Calculated properties

crystal; space group; method; result
EuSe2 (europium selenide); #140; r2SCAN+rVV10; calculated bandgap 0.00 eV
MnAu2O4 (manganese gold oxide); #88; r2SCAN+U; "ρ 9.96 g/cm3; formation energy with respect to competing phases 92 meV per atom"